Simulation summary

Q: What does WC give for SnGaIr₂Fe₄ (P4̄m2)?
A: The N(E) within ~0.2 eV of EF is 0.606 states/eV per atom, the spin polarization near EF is -32.65 % and the maximum local spin moment is 2.888 μB.

Task: estimate the LDA result for Sn₄Ni₃ (P3̄m1) (remark: doubtful: the average over energy may be far from the value at the Fermi level itself, and can even change the other way).
Answer: N(E) within ~0.2 eV of EF 0.498 states/eV per atom

Q: What does r²SCAN+rVV10 give for TiIn₂Se₃ (P2₁/m)?
A: The cell volume per atom is 25 Å3/atom.

Q: What does SevenNet-l3i5 (machine-learned potential) give for PtRhLaSi₂ (P4/nmm)?
A: The elastic constant C44 is 47.69 GPa, the polycrystalline Poisson's ratio ν (Hill average) is 0.359, the speed of sound (longitudinal, polycrystalline) is 4.665 km/s, the aggregate shear-wave velocity VS is 2.186 km/s and the Debye temperature from elastic constants is 279.4 K.